* Sc2Ir5GeB2 in P4/mbm: r2SCAN meta-GGA shear modulus 122 GPa, tensile modulus 315 GPa
* cesium neodymium oxide CsNdO2 in P63/mmc, hexagonal: r2SCAN meta-GGA E_form -2.8 eV atom⁻¹
* Hf15RuGe16 in Cm: r2SCAN meta-GGA bulk modulus K 132 GPa
* Sc3AgN in C2/c: r2SCAN meta-GGA E_form -1.0 eV atom⁻¹